Simulation summary

crystal	symmetry	theory	result
Mg6RuTe2	P-62m	r2SCAN	field gradient Vzz (Ru) 14.5 ×10²¹ V/m²; field gradient's asymmetry (Ru) 0.00; quadrupole coupling size (Ru) 161 MHz; highest NQR line (Ru) 48.4 MHz; field gradient Vzz (Te) -11.9 ×10²¹ V/m²; field gradient's asymmetry (Te) 0.00
Rb4LiPu3O12	I4/m	r²SCAN+U	field gradient Vzz (Rb) 2.39 ×10²¹ V/m²; field gradient's asymmetry (Rb) 0.43; quadrupole coupling size (Rb) 7.71 MHz; highest NQR line (Rb) 3.97 MHz; field gradient Vzz (Li) -0.026 ×10²¹ V/m²; field gradient's asymmetry (Li) 0.00
Pb1 Pd6 Sc1	#123	r2SCAN	field gradient Vzz (Sc) 0.22 ×10²¹ V/m²; field gradient's asymmetry (Sc) 0.00; quadrupole coupling size (Sc) 1.16 MHz; highest NQR line (Sc) 0.248 MHz; field gradient Vzz (Pb) 2.93 ×10²¹ V/m²; field gradient's asymmetry (Pb) 0.00
CaPb2P2	P63/mmc	r²SCAN+rVV10	field gradient Vzz (Ca) 0.187 ×10²¹ V/m²; field gradient's asymmetry (Ca) 0.00; quadrupole coupling size (Ca) 0.185 MHz; highest NQR line (Ca) 0.040 MHz; field gradient Vzz (Pb) -15.4 ×10²¹ V/m²; field gradient's asymmetry (Pb) 0.00
Au1 Ca1 Zn5	#62	r2SCAN	field gradient Vzz (Ca) -0.75 ×10²¹ V/m²; field gradient's asymmetry (Ca) 0.75; quadrupole coupling size (Ca) 0.738 MHz; highest NQR line (Ca) 0.149 MHz
Rh1 Sn1 Zn1	#129	r2SCAN	field gradient Vzz (Sn) 0.80 ×10²¹ V/m²; field gradient's asymmetry (Sn) 0.00
C6H9IS3	#2	r²SCAN+rVV10	field gradient Vzz (I) -2.79 ×10²¹ V/m²; field gradient's asymmetry (I) 0.36; quadrupole coupling size (I) 46.5 MHz; highest NQR line (I) 13.6 MHz
Nb2 Ti1 V1	#123	r2SCAN	field gradient Vzz (Ti) 0.08 ×10²¹ V/m²; field gradient's asymmetry (Ti) 0.00; quadrupole coupling size (Ti) 0.484 MHz; highest NQR line (Ti) 0.104 MHz; field gradient Vzz (Nb) -0.02 ×10²¹ V/m²; field gradient Vzz (V) 0.20 ×10²¹ V/m²
FeRu2Al3	P4/mmm	r2SCAN	field gradient Vzz (Fe) -1.17 ×10²¹ V/m²; field gradient's asymmetry (Fe) 0.59; field gradient Vzz (Ru) -1.77 ×10²¹ V/m²; field gradient's asymmetry (Ru) 0.67; quadrupole coupling size (Ru) 19.7 MHz; highest NQR line (Ru) 5.49 MHz
Cu1 O5 S2	#15	r²SCAN+rVV10	field gradient Vzz (Cu) -9.36 ×10²¹ V/m²; field gradient's asymmetry (Cu) 0.01; quadrupole coupling size (Cu) 49.8 MHz; highest NQR line (Cu) 24.9 MHz; field gradient Vzz (S) -22.0 ×10²¹ V/m²; field gradient's asymmetry (S) 0.44
Ag1 Cl6 Cs1 Sc1	#5	r²SCAN+rVV10	field gradient Vzz (Sc) -1.82 ×10²¹ V/m²; field gradient's asymmetry (Sc) 0.62; quadrupole coupling size (Sc) 9.71 MHz; highest NQR line (Sc) 1.99 MHz
Co2 N1 P2 Sr1	#139	r2SCAN	field gradient Vzz (Sr) 0.44 ×10²¹ V/m²; field gradient's asymmetry (Sr) 0.00; quadrupole coupling size (Sr) 3.25 MHz; highest NQR line (Sr) 0.542 MHz; field gradient Vzz (Co) -4.39 ×10²¹ V/m²; field gradient's asymmetry (Co) 0.00